Crystal  Symmetry  Case  Theory  Result
ordered In$_{0.25}$Ga$_{0.75}$P  Pm  pressure: 1.5 GPa  PET-OMat-S (machine-learned potential)  min. optical phonon freq. at Γ (imag. as negative) 52.38 cm-1
TaPt  Pmma  -  PBEsol  min. optical phonon freq. at Γ (imag. as negative) 68.15 cm-1
indium bismuthide (InBi)  P4/nmm  -  rVV10  min. optical phonon freq. at Γ (imag. as negative) 36.19 cm-1
Ag$_2$GeS$_3$  Cc  biaxially strained by -1% in the (010) plane  PET-OMAD-S (machine-learned potential)  min. optical phonon freq. at Γ (imag. as negative) 19.88 cm-1
Sn$_6$SiC  P3m1  -  HSE06  min. optical phonon freq. at Γ (imag. as negative) 28.04 cm-1
Pd$_3$AgCu$_2$  P$\bar{3}$m1  -  PBEsol  min. optical phonon freq. at Γ (imag. as negative) 51.59 cm-1; 300 K lattice-scattering resistivity in the basal plane 2.928 uOhm cm; c-axis electron-phonon resistivity at room temperature 3.089 uOhm cm; λ$_e$-ph 0.120; electron mean free path at room temperature 33.14 nm
Ta3W5  Im-3m  -  PBEsol  min. optical phonon freq. at Γ (imag. as negative) 142.2 cm-1
ordered Ga$_{0.75}$Al$_{0.25}$P$_{0.5}$Sb$_{0.5}$  Cmm2  +4.5% strain along the [001] axis, no transverse cell relaxation  rVV10+SOC  min. optical phonon freq. at Γ (imag. as negative) 66.18 cm-1
zinc telluride (ZnTe)  P6$_4$22  -  PBEsol  min. optical phonon freq. at Γ (imag. as negative) 53.25 cm-1
K$_2$TiNbO$_6$  Fm$\bar{3}$m  -  PBEsol  min. optical phonon freq. at Γ (imag. as negative) -95.85 cm-1
SrLaZn$_2$Sb$_2$  P$\bar{3}$m1  -  PET-MAD-S 1.6 (machine-learned potential)  min. optical phonon freq. at Γ (imag. as negative) 69.51 cm-1
SnSiC  P$\bar{3}$m1  +3% strain along the [1$\bar{1}$00] axis, no transverse cell relaxation  PBEsol  min. optical phonon freq. at Γ (imag. as negative) 73.95 cm-1
ordered Cs$_{0.5}$Rb$_{0.5}$KAuSb  Pm  biaxially strained by -1.5% in the (001) plane  PBEsol  min. optical phonon freq. at Γ (imag. as negative) 27.53 cm-1
Bi2Te3-type diindium tritelluride  -  +2.4% strain along the [0001] axis, no transverse cell relaxation  r²SCAN+D3(BJ)  min. optical phonon freq. at Γ (imag. as negative) -52.57 cm-1
InGeTe$_2$  R$\bar{3}$m  biaxially strained by +3% in the (0001) plane  BEEF-vdW  min. optical phonon freq. at Γ (imag. as negative) -48.38 cm-1
GeSn$_2$  P3m1  ε_[0001] = +4.5%, uniaxial  PBEsol  min. optical phonon freq. at Γ (imag. as negative) 24.64 cm-1